Computed values

| Crystal | Case | Method | Remark | Result |
|---|---|---|---|---|
| gaseous GaClI | name: chloroiodogallium | PBE0-D3(BJ)//ωB97X-D3(BJ) | not checked against measurements | vertical ionization potential 8.69 eV; adiabatic ionization energy 7.77 eV; adiabatic electron affinity (AEA) 3.03 eV |
| gaseous CF3C≡CF | name: tetrafluoropropyne | CCSD(T)//ωB97X-D3(BJ) | - | vertical ionization potential 12.17 eV; adiabatic ionization energy 11.71 eV; adiabatic electron affinity (AEA) 0.80 eV |
| gaseous CoCl(CO)2 | name: dicarbonylchlorocobalt | CCSD(T)//ωB97X-D3(BJ) | not checked against measurements | vertical ionization potential 9.03 eV; electron affinity (vertical) 1.51 eV; adiabatic electron affinity (AEA) 2.05 eV; anion vertical detachment energy 2.19 eV |
| gaseous Zn(allyl)2 | name: bis(allyl)zinc | ωB97M-V//ωB97X-D3(BJ) | not checked against measurements | vertical ionization potential 8.12 eV; adiabatic ionization energy 7.67 eV; AEA with rearrangement upon electron attachment 0.02 eV; VDE (rearranged anion) 0.77 eV |
| gaseous GaF3(NHMe2) | name: (dimethylamine)trifluorogallium | ωB97M-V//ωB97X-D3(BJ) | not checked against measurements | vertical ionization potential 11.99 eV; AIE (cation is a loosely bound fragment complex) 9.56 eV; AEA (anion consists of loosely bound fragments) 0.40 eV; VDE (anion optimizes to a loose complex of fragments) 3.60 eV |
| gaseous MoCl4(OMe) | name: tetrachloro(methoxo)molybdenum | PBE0-D3(BJ)//ωB97X-D3(BJ) | not checked against measurements | vertical ionization potential 8.86 eV; adiabatic ionization energy 8.53 eV; electron affinity (vertical) 3.07 eV; adiabatic electron affinity (AEA) 3.55 eV; anion vertical detachment energy 3.85 eV |
| gaseous AlH2(nBu) | name: butyldihydridoaluminium | r2SCAN-D4//ωB97X-D3(BJ) | this method's mean absolute error is over its lab check's limit | vertical ionization potential 9.20 eV |
| gaseous IrBr2 | name: iridium dibromide | r2SCAN-D4//ωB97X-D3(BJ) | not checked against measurements | vertical ionization potential 9.38 eV; electron affinity (vertical) 2.88 eV; adiabatic electron affinity (AEA) 2.96 eV; anion vertical detachment energy 3.07 eV |
| gaseous RhO2 | name: rhodium dioxide | CCSD(T)//ωB97X-D3(BJ) | not checked against measurements | vertical ionization potential 10.26 eV; adiabatic ionization energy 10.26 eV; electron affinity (vertical) 2.54 eV; adiabatic electron affinity (AEA) 2.70 eV |
| gaseous RuOI | name: iodooxoruthenium | ωB97M-V//ωB97X-D3(BJ) | not checked against measurements; a ground state's spin is unsure; spin-contaminated; lacks the spin-orbit correction | vertical ionization potential 9.24 eV |
| gaseous FeOF | name: fluorooxoiron | PBE0-D3(BJ)//ωB97X-D3(BJ) | not checked against measurements; a ground state's spin is unsure | vertical ionization potential 11.08 eV; electron affinity (vertical) 2.27 eV; adiabatic electron affinity (AEA) 2.31 eV |
| gaseous VI | name: vanadium monoiodide | B2GP-PLYP-D3(BJ)//ωB97X-D3(BJ) | not checked against measurements; not a one-electron transition, so may not be a spectrum's first strong band | vertical ionization potential 7.21 eV |
| gaseous MoO2(OMe)2 | name: dimethoxodioxomolybdenum | r2SCAN-D4//ωB97X-D3(BJ) | not checked against measurements | vertical ionization potential 10.17 eV; adiabatic ionization energy 9.96 eV; electron affinity (vertical) 0.08 eV; adiabatic electron affinity (AEA) 1.15 eV; anion vertical detachment energy 1.95 eV |
| gaseous In(vinyl)2 | name: divinylindium | ωB97M-V//ωB97X-D3(BJ) | not checked against measurements | vertical ionization potential 7.02 eV; adiabatic ionization energy 5.93 eV; electron affinity (vertical) 1.02 eV; adiabatic electron affinity (AEA) 1.58 eV; anion vertical detachment energy 1.90 eV |
| gaseous SnF4 | name: tin tetrafluoride | B2GP-PLYP-D3(BJ)//ωB97X-D3(BJ) | not checked against measurements | vertical ionization potential 15.54 eV; adiabatic ionization energy 14.24 eV; electron affinity (vertical) 1.54 eV; adiabatic electron affinity (AEA) 2.46 eV; anion vertical detachment energy 3.99 eV |
| gaseous W(OH)4 | name: tetrahydroxotungsten | ωB97M-V//ωB97X-D3(BJ) | not checked against measurements | vertical ionization potential 7.40 eV; adiabatic ionization energy 6.66 eV; adiabatic electron affinity (AEA) 0.81 eV; anion vertical detachment energy 1.50 eV |
| gaseous HfCl(NH2)2 | name: diamidochlorohafnium | CCSD(T)//ωB97X-D3(BJ) | not checked against measurements | vertical ionization potential 6.61 eV; adiabatic ionization energy 6.48 eV; electron affinity (vertical) 0.59 eV; adiabatic electron affinity (AEA) 0.75 eV; anion vertical detachment energy 0.84 eV |
| gaseous Ru(acac)(CO)2 | name: (acetylacetonato)dicarbonylruthenium | r2SCAN-D4//ωB97X-D3(BJ) | not checked against measurements | vertical ionization potential 8.12 eV; adiabatic ionization energy 7.53 eV; electron affinity (vertical) 1.79 eV; adiabatic electron affinity (AEA) 1.99 eV; anion vertical detachment energy 2.10 eV |
| gaseous RuI3 | name: ruthenium triiodide | ωB97M-V//ωB97X-D3(BJ) | not checked against measurements | vertical ionization potential 8.68 eV; adiabatic electron affinity (AEA) 3.98 eV |
| gaseous GeI4 | name: germanium tetraiodide | PBE0-D3(BJ)//ωB97X-D3(BJ) | - | vertical ionization potential 9.11 eV |
| gaseous GeCl3(NC4H8) | name: trichloro(pyrrolidino)germane | PBE0-D3(BJ)//ωB97X-D3(BJ) | not checked against measurements | vertical ionization potential 8.89 eV; adiabatic ionization energy 8.00 eV; adiabatic electron affinity (AEA) 1.43 eV; anion vertical detachment energy 3.11 eV |
| gaseous BrNO | name: nitrosyl bromide | r2SCAN-D4//ωB97X-D3(BJ) | not checked against measurements | vertical ionization potential 10.57 eV; adiabatic ionization energy 10.15 eV; electron affinity (vertical) 1.37 eV; AEA (anion consists of loosely bound fragments) 2.13 eV |
| gaseous In(NMe3) | name: (trimethylamine)indium | PBE0-D3(BJ)//ωB97X-D3(BJ) | not checked against measurements | vertical ionization potential 4.79 eV; adiabatic ionization energy 4.77 eV |
| gaseous Fe(OH)(Me-amd) | name: (N,N'-dimethylacetamidinato)(hydroxo)iron | B2GP-PLYP-D3(BJ)//ωB97X-D3(BJ) | not checked against measurements | vertical ionization potential 7.62 eV; adiabatic ionization energy 7.15 eV |